Computed values

Crystal & Symmetry & Functional & Remark & Formation energy referenced to the Cmmm phases of Sc$_4$As$_3$S and Y$_4$As$_3$S [meV/atom] \\
\hline
Y3ScAs3S & Amm2 & r2SCAN+rVV10 & doubtful: it includes the strain energy of another functional's geometry & 23.15 \\